Computed values

With rev-vdW-DF2 with spin-orbit coupling, we obtain for an AcBbA BcCaB-stacked α-In2Se3 bilayer with the fourfold-coordinated sides facing inward (stacking order: bottom → top, anions: uppercase, doping: symmetric dual gate, carrier temperature: 300 K, geometry: fixed, step: top vacuum − bottom vacuum, each extrapolated to midway between the outermost atoms) (remark: the same calculation in r2SCAN+rVV10 missed its lab check) a potential step at a hole density of 3×10¹³ cm⁻² of -0.6 mV, a potential step at a hole density of 1×10¹³ cm⁻² of -2.4 mV, a potential step at a hole density of 0.3×10¹³ cm⁻² of -5.7 mV, an electrostatic potential jump in the absence of free carriers of -10.7 mV, a step in electrostatic potential with 0.3×10¹³ excess electrons per cm² of -11.9 mV and a step in electrostatic potential with 1×10¹³ excess electrons per cm² of -14.3 mV.
With r2SCAN+rVV10, we obtain for a 3-layer stack of H-MoTe2 in AbA BcB CaC stacking (stacking order: bottom → top, anions: uppercase, doping: symmetric dual gate, carrier temperature: 300 K, geometry: fixed, step: top vacuum − bottom vacuum, each extrapolated to midway between the outermost atoms) (remark: this method missed its lab check) a potential step at a hole density of 3×10¹³ cm⁻² of -17.1 mV, a potential step at a hole density of 1×10¹³ cm⁻² of -52.3 mV, a potential step at a hole density of 0.3×10¹³ cm⁻² of -85.6 mV, an electrostatic potential jump in the absence of free carriers of -105.0 mV, a step in electrostatic potential with 0.3×10¹³ excess electrons per cm² of -87.6 mV and a step in electrostatic potential with 1×10¹³ excess electrons per cm² of -58.4 mV.